DFT results

SrPd2GaAl (I-4m2) by MACE-MPA-0 (machine-learned potential) => ΔE_f -0.70 eV/atom
monoclinic Rb₂PdHg₂Cl₈ (C2/m) by SevenNet-l3i5 (machine-learned potential) => ΔE_f -1.08 eV/atom
monoclinic BaSb₂O₆ (C2/c) by PBEsol (remark: doubtful: it relaxed to a cell whose proportions differ from the given one's by over 8%) => ΔE_f -1.98 eV/atom
monoclinic Ni₈As₂P (C2/m) by PBEsol => ΔE_f -0.34 eV/atom
rhombohedral La₄Zn₂Al (R3̄m) by AM05 (remark: doubtful: it includes the strain energy of another functional's geometry) => ΔE_f -0.17 eV/atom
tetragonal Rb₂InBr₄Cl (I4mm) by HSE06 => ΔE_f -1.53 eV/atom
tetragonal Pt₄NiCd (P4/mmm) by MS-B86bl (remark: doubtful: it includes the strain energy of another functional's geometry) => ΔE_f -0.14 eV/atom
cubic CoCu (Pm3̄m) by r2SCAN => ΔE_f 0.30 eV/atom
CdN4H8Cl2 (C2/m) by HSE06 => ΔE_f -0.41 eV/atom
Ge2MoTe4 (C2/m) by PBEsol => ΔE_f 0.04 eV/atom
RuRh2Ga3 (P4/mmm) by AM05 (remark: doubtful: it includes the strain energy of another functional's geometry) => ΔE_f -0.62 eV/atom
monoclinic C₁₀H₈BrSb₃O₂ (P2₁/m) by LDA (remark: doubtful: it includes the strain energy of another functional's geometry) => ΔE_f 0.19 eV/atom
orthorhombic Sc₃HfN₄ (Cmmm) by TM (remark: doubtful: it includes the strain energy of another functional's geometry) => ΔE_f -2.06 eV/atom
monoclinic In₂SnSe₃ (P2₁/m) by rev-vdW-DF2 => ΔE_f -0.45 eV/atom
monoclinic ordered AlAs₀.₂₅Sb₀.₇₅ (Pc) by PET-OMat-S+D3(BJ) (machine-learned potential) => ΔE_f -0.13 eV/atom
cubic Rb₂NaZnF₆ (Fm3̄m) by PET-MAD-S 1.6 (machine-learned potential) => ΔE_f -2.68 eV/atom
tetragonal CaIn₂Sb (P4/mmm) by HSE06 => ΔE_f -0.44 eV/atom
monoclinic HfWS₂Se₂ (Cm) by r2SCAN+rVV10 => ΔE_f -1.02 eV/atom
tetragonal ordered GeS₀.₂Se₀.₈ (I4/m) by LDA (remark: doubtful: it includes the strain energy of another functional's geometry) => ΔE_f -0.32 eV/atom
orthorhombic Ta₅WRu₆ (Immm) by rev-vdW-DF2 (remark: doubtful: it includes the strain energy of another functional's geometry) => ΔE_f -0.34 eV/atom
KOsAlH6 (P312) by RPA@r2SCAN => ΔE_f -0.22 eV/atom
Pb2ZnSnSe2S2 (Pm) by MS-B86bl (remark: doubtful: it includes the strain energy of another functional's geometry) => ΔE_f -0.35 eV/atom
tetragonal Hf₃Rh₄Ni (P4/mmm) by revTPSS (remark: doubtful: it includes the strain energy of another functional's geometry) => ΔE_f -0.70 eV/atom
Co3B (I-42m) by PBEsol => ΔE_f -0.21 eV/atom
cubic Co₂P (Fm3̄m) by PBEsol => ΔE_f -0.66 eV/atom; vs expt.: Co2P (rhomb, Pnma): formation enthalpy -187.4 kJ/mol (298 K)
trigonal SrLaPt₂P₂ (P3̄m1) by r2SCAN => ΔE_f -1.42 eV/atom
CoNi (P4/nmm) by SCAN (remark: doubtful: it includes the strain energy of another functional's geometry) => ΔE_f -0.02 eV/atom
Ca2Ir4InGe3 (P-4m2) by mBEEF (remark: doubtful: it includes the strain energy of another functional's geometry) => ΔE_f -0.60 eV/atom
MgSc2Ni (P4/mmm) by PBEsol => ΔE_f -0.28 eV/atom
tetragonal AlGaS₂Te (P4₃) by LDA (remark: doubtful: it includes the strain energy of another functional's geometry) => ΔE_f -0.76 eV/atom
La2Ir3Pd4 (Fmmm) by PBEsol => ΔE_f -0.50 eV/atom
monoclinic La₄SnAsTe₂ (P2/m) by HSE06 (remark: doubtful: it includes the strain energy of another functional's geometry) => ΔE_f -1.65 eV/atom